{"compound": "Cu(111) (clean surface)", "system": "Al atom (bonded to 2 C and Cl, and to 3 Cu of the surface) of intact adsorbed AlMe2Cl, surface coverage 1.14 nm⁻²", "method": "PBEsol ΔSCF on r²SCAN+rVV10 geometries", "remark": "its lab check passed, but had no case like this; its calibration, in a metal, may not carry over", "Al 2p3/2 binding energy (referenced to the Fermi level, calibrated to one measured line) [eV]": 72.54}
{"compound": "amorphous Al2O3 with a surface OH density of 7.2 nm⁻²", "system": "Al atom (bonded to H and 2 C, and to O of the surface) of intact adsorbed AlHMe2, surface coverage 0.90 nm⁻²", "method": "HSE06 ΔSCF on r²SCAN+rVV10 geometries", "remark": "its lab check passed, but had no case like this; one small patch, and a learned potential made the glass; the surface is metastable, as it has a lower form; its calibration, in a metal, may not carry over; a bond of the surface opens", "Al 2p3/2 XPS peak position on a binding-energy scale zeroed at the adsorbate-free surface's vacuum level and calibrated with one measured line [eV]": 77.62}
{"compound": "pristine AlN(10-10)", "system": "surface Al atom (bonded to 3 N, and to O of the adsorbate; 0.1 Å above the adsorbate-free surface's top heavy atom) beside reacted H2O (split into OH (on Al) and H (on N)), surface coverage 1.08 nm⁻²", "method": "r²SCAN ΔSCF on r²SCAN+rVV10 geometries", "remark": "its lab check passed, but had no case like this; its calibration, in a metal, may not carry over; other products may be lower", "Al 2p3/2 XPS peak position on a binding-energy scale zeroed at the adsorbate-free surface's vacuum level and calibrated with one measured line [eV]": 77.83}
{"compound": "bare Al(111)", "system": "surface Al atom (bonded to 9 Al, and to W of the adsorbate; level with the adsorbate-free surface's top heavy atom; Al-Al 2.76 to 2.86 Å, Al-adsorbate W 2.55 Å) beside reacted WF6 (split into F5W (on Al) and F (on Al)), coverage 0.91 per nm²", "method": "RPBE ΔSCF on r²SCAN+rVV10 geometries", "remark": "its lab check passed, but had no case like this; other products may be lower", "Al 2p3/2 binding energy (referenced to the Fermi level, calibrated to one measured line) [eV]": 72.25, "ΔBE(Al 2p3/2) vs. the substrate peak [eV]": -0.39}
{"compound": "α-cristobalite SiO2(101) with 4.9 single silanols per nm²", "system": "Al atom (in AlCl; bonded to Cl, and to 2 O and Si of the surface) of reacted AlCl (turned into AlClHO (with OH from the slab, on O and Si)), coverage 0.61 per nm²", "method": "PBEsol ΔSCF on r²SCAN+rVV10 geometries", "remark": "its lab check passed, but had no case like this; its calibration, in a metal, may not carry over; other products may be lower", "Al 2p3/2 XPS peak position on a binding-energy scale zeroed at the adsorbate-free surface's vacuum level and calibrated with one measured line [eV]": 79.98}
{"compound": "pristine RuAl(110)", "system": "surface Al atom (bonded to 6 Ru and 3 Al, and to C and S of the adsorbate; 0.2 Å below the adsorbate-free surface's top heavy atom) beside reacted thiophene (rearranged), surface coverage 1.00 nm⁻²", "method": "PBEsol ΔSCF on r²SCAN+rVV10 geometries", "remark": "its lab check passed, but had no case like this; its calibration, in a metal, may not carry over; other products may be lower", "Al 2p3/2 binding energy (referenced to the Fermi level, calibrated to one measured line) [eV]": 72.18}
{"compound": "Si(100)-(2×1):H,OH with one of each on every dimer and all OH along the same edge of the row", "system": "Al atom (bonded to H and 2 C, and to O of the surface) of intact adsorbed AlHMe2, surface coverage 0.85 nm⁻²", "method": "PBEsol ΔSCF on r²SCAN+rVV10 geometries", "remark": "its lab check passed, but had no case like this; its calibration, in a metal, may not carry over", "Al 2p3/2 XPS peak position on a binding-energy scale zeroed at the adsorbate-free surface's vacuum level and calibrated with one measured line [eV]": 77.04}
{"compound": "pristine NiAl(110)", "system": "surface Al atom (bonded to 6 Ni and 3 Al, and to Cl of the adsorbate; 0.1 Å above the adsorbate-free surface's top heavy atom; one of 4 alike) beside intact adsorbed SnCl4, surface coverage 1.08 nm⁻²", "method": "PBEsol ΔSCF on r²SCAN+rVV10 geometries", "remark": "its lab check passed, but had no case like this; partly dissociated, with a bond stretched by over 18%; its calibration, in a metal, may not carry over; at best metastable, as a reacted form is lower", "Al 2p3/2 binding energy (referenced to the Fermi level, calibrated to one measured line) [eV]": 72.78}
{"compound": "gaseous triethoxoaluminium (Al(OEt)3)", "system": "Al atom (bonded to 3 O), single molecule in vacuum", "method": "HSE06 ΔSCF on r²SCAN+rVV10 geometries", "remark": "its lab check passed, but lacked some of these elements; its calibration, in a metal, may not carry over", "Al 2p3/2 ionization potential (IP, relative to vacuum, aligned to one experimental line) [eV]": 80.05}